## Ga7Te10 (R32)
r2SCAN+rVV10 results
mass density: 5.48 g/cm3
energy relative to competing phases: -2 meV atom⁻¹
cohesive energy Ec: 3.11 eV/atom

## CoAl3O6 (R3)
r2SCAN+U results
mass density: 4.60 g/cm3
energy relative to competing phases: 23 meV atom⁻¹

## Al2Be2O5 (C222_1)
DFT (r2SCAN) results
mass density: 3.53 g/cm3
energy relative to competing phases: 150 meV atom⁻¹
cohesive energy Ec: 6.25 eV/atom

## Mo2W2TlNa2O12 (P4_2/nnm)
DFT (r2SCAN) results
mass density: 7.12 g/cm3
energy relative to competing phases: 65 meV atom⁻¹
cohesive energy Ec: 5.55 eV/atom
DOS at the Fermi level: 0.19 per eV per atom